Computed values

When a neutral Pt vacancy (next to 2 Pt, 8 Si and 4 W) in TiWPt2Si4 (P4/mmm) (32-atom cell) is calculated with DFT-HSE06, the density of states within about 0.4 eV of the Fermi energy is 0.403 states/eV per atom.